Simulation summary

Hg₂Al₃GaTe₈ in C2 by PBEsol (remark: doubtful) → mean electron mass 0.13 m_e
C₂H₁₂Ga₂N₂ in P2₁/c by rVV10 → mean electron mass 1.00 m_e